crystal	case	theory	result
gaseous LaCl2(NHtBu)	name: (tert-butylamido)dichlorolanthanum	ωB97M-V//ωB97X-D3(BJ)	N 2p character of the orbital vacated on vertical ionization 74 %; La 5d character of the orbital vacated on vertical ionization 10 %; C 2p character of the orbital vacated on vertical ionization 9 %; root-mean-square radius of the orbital emptied on vertical ionisation 1.5 Å
gaseous PH2(hmds)	name: (bis(trimethylsilyl)amino)phosphine	ωB97M-V//ωB97X-D3(BJ)	N 2p character of the orbital vacated on vertical ionization 52 %; C 2p character of the orbital vacated on vertical ionization 18 %; P 3p character of the orbital vacated on vertical ionization 12 %; H 1s character of the orbital vacated on vertical ionization 10 %; root-mean-square radius of the orbital emptied on vertical ionisation 2.1 Å